Within optB86b-vdW, monoclinic Ba4ZnCuO6 (C2/m) is found to have a maximum local spin moment of 0.468 Bohr magnetons.